DFT results

cobalt (0001) surface with a quarter of its top-layer atoms replaced by aluminum / RPBE (remark: the added element's arrangement is assumed) / εd − EF of surface-layer Co -1.39 eV